Computed values

[r²SCAN ΔSCF on r²SCAN+rVV10 geometries] Si(100)-(2×1), with one OH and one H on each dimer, and every OH on the same side of the row, C atom (in a molecule with no bond to the surface; bonded to 3 H and C) of intact adsorbed EtOH, coverage 0.85 per nm²: BE(C 1s) relative to E_vac of the surface prior to adsorption (single-line experimental calibration) = 289.50 eV
[DD-PBE0 on HSE06 geometries] low quartz (SiO2), Cu_i–Al_Si, charge -1, spin 1/2, about C2 symmetry, nucleus: Si with 4 O at 1.65 to 1.72 Å and 1 Cu at 2.30 Å, 2.3 Å from the atom with the most spin (remark: this charge is never the stable one): Voronoi spin population of the atom = 0.251 electrons
[ωB97M-V//ωB97X-D3(BJ)] gas-phase dissociative electron attachment e⁻ + CH2=CMeCOOMe → CH3C(CH2)C(O)OCH2 + H⁻, parent molecule: methyl methacrylate (remark: not checked against measurements; a structure keeps a stray imaginary mode): 0 K thermochemical threshold energy = 3.41 eV
[transition-state theory on optB88-vdW//r²SCAN+rVV10] amorphous Si3N4 with surface densities of 4.3 NH2 and 4.3 NH per nm², reaction Ru(dmbd)(CO)3 → Ru(dmbd)(CO)2* + CO (Ru(dmbd)(CO)3 = tricarbonyl(2,3-dimethylbutadiene)ruthenium) at a full inhibitor layer of acetic acid (bound by AcOH + NH2* → C2H3O2* + NH3; 4.3 per nm²), less one molecule per cell,, A = 1.16 nm², P = 10 Pa (remark: not checked against measurements; an unconfirmed saddle; its edge-sharing tetrahedra may be unusually reactive; one patch of a glass that a learned potential made; the separated products may be too high; the slab has a lower form; with estimated vibrations): base-10 logarithm of the per-site net rate in s⁻¹ at 150 °C, assuming no competing reactions = -12.6, base-10 logarithm of the per-site net rate in s⁻¹ at 250 °C, assuming no competing reactions = -10.3, base-10 logarithm of the per-site net rate in s⁻¹ at 350 °C, assuming no competing reactions = -8.7
[ωB97X-D3(BJ)] gaseous AlCl2(OiPr)⁻, doublet, anion of: dichloro(isopropoxo)aluminium: aluminum–chlorine distance (centre to ligand) = 2.211 angstrom, d(Al–O) = 1.745 angstrom, ∠Cl–Al–Cl = 106 °, min ∠Cl-Al-O = 107 °, max. bond angle Cl-Al-O = 110 °
[optB86b-vdW on r²SCAN geometries] Ru (P6_3/mmc), Al dissolved (remark: the same calculation in r2SCAN missed its lab check on differences between solutes): equilibrium activation enthalpy of vacancy-assisted diffusion, with its most stable site as the zero of energy = 4.75 eV
[HSE06 on r²SCAN geometries] non-crystalline InGaZnO4 formed by cooling at 270 kelvin per picosecond, O atom (bonded to 2 In and 1 Zn; to 2 In and 2 Zn without the defect; 3.62 Å from the defect) at interstitial H (charge +1; as a hydroxyl; nearest metals Zn at 2.4 Å, Zn at 2.6 Å, In at 2.7 Å, Ga at 3.0 Å and In at 3.0 Å) (remark: such values missed their lab check; a learned potential made the glass; includes a lasting rearrangement of the glass): ¹⁷O C_Q = 5.22 MHz
[DFT-r2SCAN] amorphous In-Ga-Zn-O (In:Ga:Zn = 1:4:1), Ga atom (neighbours O at 1.86, 1.95, 2.00, 2.05, 2.08 and 2.10 Å; nearest metal Zn at 2.82 Å; 4.76 Å from the defect) at an O vacancy (charge +1; the missing O was bonded to 1 In and 2 Ga; nearest metals Ga at 1.8 Å, Ga at 2.0 Å, In at 3.1 Å, Ga at 3.2 Å and Zn at 3.3 Å) (remark: a learned potential made the glass; this form is never the stable one in HSE06): local s spin magnetization inside the PAW sphere = 0.004 electrons, spin-up minus spin-down p occupancy of the atom's PAW sphere = 0.003 electrons, spin-up minus spin-down d occupation in the atom's PAW sphere = 0.001 electrons
[B2GP-PLYP-D3(BJ)//ωB97X-D3(BJ)] gaseous RhCp(NCMe), name: (acetonitrile)(cyclopentadienyl)rhodium (remark: the singlet is spin-contaminated, so the true gap is probably about twice this): ΔE_elec(singlet − triplet) = 0.18 eV
[RPBE] Rh2Si (Pnma), paired Rh and Si vacancies (remark: the same calculation in r2SCAN missed its lab check on diffusion in compounds; a lower path may exist): migration energy along a = 1.24 eV, sum of defect formation energy and migration barrier along a, stoichiometric crystal at 300 °C = 3.76 eV, migration barrier along b = 1.03 eV, activation energy for diffusion along b (formation + migration), stoichiometric crystal at 300 °C = 3.55 eV, b-direction migration barrier Em (reference: lowest metastable intermediate on the path) = 1.01 eV, activation energy for migration along [001] = 1.24 eV
[HISS] O vacancy in the vicinity of the a-SiO2/a-Al2O3 interface, a-SiO2 side, 5.9 Å from interface 1, site with 2 Si nearest neighbors, Fermi level at the valence band maximum of a-Al2O3, O2 molecule reference (remark: one site in one model; not checked against measurements): formation energy of the 0 charge state = 6.82 eV
[PBE0-D3(BJ)//ωB97X-D3(BJ)] gas-phase dissociative electron attachment e⁻ + SnH(NMe2) → Sn(NMe2) + H⁻ (remark: not checked against measurements): 0 K thermochemical threshold energy = 2.03 eV
[a collision-limit estimate on ωB97M-V//PBE0-D3(BJ) with Lindemann falloff] the gas-phase reaction Al(iPr-amd)I2 → Al(CH3CH(CH3)NC(CH3)NCHCH3)I2 + CH3, iPr-amd: N,N'-diisopropylacetamidinate (remark: not checked against measurements): decadic logarithm of the maximum rate coefficient in s⁻¹ at 300 °C in 100 Pa of N2 = -10.1
[DFT-r2SCAN] N on O's site in amorphous In-Ga-Zn oxide (In:Ga:Zn = 4:1:1), at an O site originally bonded to In at 2.12 Å, In at 2.15 Å, In at 2.17 Å, In at 2.20 Å (remark: a learned potential made the glass; not checked against measurements, and a related check on crystals missed; the RPA puts such levels lower in energy; one site in one model): E_CBM - E(+/−) = 0.37 eV
[DFT-PBEsol] N at the coincidence interface of Ir(111) with N-terminated WC-type TaN(0001), 1.02 nm² of interface per solute atom, surface cell ratio 16:13, relative rotation 13.9°, residual TaN strain 2.7% / 2.7% (remark: not checked against measurements; an idealized interface, with no sites tried inside the TaN): solute trapping energy at the most stable trap site relative to an interstitial site in bulk Ir, negative if trapped = -1.57 eV
[a collision-limit estimate on PBE0-D3(BJ)] gas-phase reaction MoCl4(NH2) → MoCl3(NH2) + Cl (remark: not checked against measurements): upper bound on log10(k∞/s⁻¹) at 200 °C = -9.2, upper bound on log10(k∞/s⁻¹) at 300 °C = -4.5, upper bound on log10(k∞/s⁻¹) at 400 °C = -1.2